Calculated properties

Crystal; Symmetry; Case; Functional; Remark; E_surf [J/m2]
Ca2Pt2Sn; Immm, No. 71; (100) facet, 4.4-Å-thick slab; PET-MAD-S 1.6 (machine-learned potential); -; 0.91
ordered Hf0.5Zr0.5Cu3; R-3, No. 148; (11-20) facet, 11.1-Å-thick slab; HSE06; doubtful: it includes the strain energy of another functional's geometry; 1.69